First-principles data

Q: What does ωB97X-D3(BJ) give for the product complex of the gas-phase ligand exchange RuF5 + GeH4 → RuHF4 + GeH3F (quartet)?
A: The Ge-F distance (bond that the reaction forms) is 1.80 Å and the Ge-F Mayer bond order (bond that the reaction forms) is 0.70.